DFT results

crystal  case  theory  remark  total energy relative to the wurtzite structure [meV per formula unit]
NaCl-type Ga0.75Sc0.25N with Y substituting 16.7% of the cations  stress-free, one quasi-random Ga28Sc12Y8N48 cell  r2SCAN+rVV10  this method missed its lab check  280.6
NaCl-type AlN with Sc substituting 50% of the cations  stress-free, one quasi-random Al24Sc24N48 cell  r2SCAN+rVV10  this method missed its lab check  -103.4
layered hexagonal (held flat) AlN with compensating vacancies on 2.08% of the cation sites and compensating vacancies on 2.08% of the N sites  stress-free, Al47N47 cell  DFT-r2SCAN  not checked against measurements  175.1
layered hexagonal (held flat) ZnO with In on 4.17% of the cation sites and compensating vacancies on 2.08% of the cation sites  stress-free, one quasi-random Zn45In2O48 cell  r2SCAN+rVV10  not checked against measurements  83.2
NaCl-type ZnO with Mg substituting 58.3% of the cations  stress-free, one quasi-random Mg28Zn20O48 cell  DFT-PBEsol  the same calculation in r2SCAN+rVV10 missed its lab check  -42.2
layered hexagonal (held flat) AlN with Yb on 8.33% of the cation sites  stress-free, one quasi-random Al44Yb4N48 cell  r2SCAN+rVV10  not checked against measurements  205.9
rock salt AlN with Zn on 16.7% of the cation sites and Hf on 16.7% of the cation sites  stress-free, one quasi-random Al32Zn8Hf8N48 cell  DFT-PBEsol  the same calculation in r2SCAN+rVV10 missed its lab check  177.4
layered hexagonal (held flat) GaN with B on 6.25% of the cation sites  stress-free, one quasi-random Ga45B3N48 cell  HSE06 on r2SCAN+rVV10 geometries  not checked against measurements  449.5
rock salt AlN with Ca on 12.5% of the cation sites and Ge on 12.5% of the cation sites  stress-free, one quasi-random Al36Ca6Ge6N48 cell  HSE06 on r2SCAN+rVV10 geometries  the same calculation in r2SCAN+rVV10 missed its lab check  415.1
B3-type AlN with La at 8.33% cation-site occupancy  stress-free, one quasi-random Al44La4N48 cell  HSE06 on r2SCAN+rVV10 geometries  not checked against measurements  58.1
B3-type Al0.75Sc0.25N with La at 4.17% cation-site occupancy  stress-free, one quasi-random Al34Sc12La2N48 cell  r2SCAN+rVV10  not checked against measurements  112.3
B3-type GaN with Sc at 41.7% cation-site occupancy  stress-free, one quasi-random Ga28Sc20N48 cell  r2SCAN+rVV10  not checked against measurements  73.0
zinc blende AlN with Mg on 8.33% of the cation sites and Ta on 4.17% of the cation sites  stress-free, one quasi-random Al42Mg4Ta2N48 cell  r2SCAN+rVV10  not checked against measurements  94.2
zb-Al0.75Sc0.25N:Si with Si on 12.5% of cation sites and compensating cation vacancies on 4.17%  stress-free, one quasi-random Al28Sc12Si6N48 cell  r2SCAN+rVV10  not checked against measurements  85.9
GaN in the flat-layer P6_3/mmc-type hexagonal structure (planarity imposed), with Zn on 25% and Zr on 25% of cation sites  stress-free, one quasi-random Ga24Zn12Zr12N48 cell  HSE06 on r2SCAN+rVV10 geometries  not checked against measurements  190.6
(Ca, Ta)-codoped GaN in the rocksalt structure (8.33% and 4.17% of cation sites, respectively)  stress-free, one quasi-random Ga42Ca4Ta2N48 cell  DFT-PBEsol  the same calculation in r2SCAN+rVV10 missed its lab check  643.7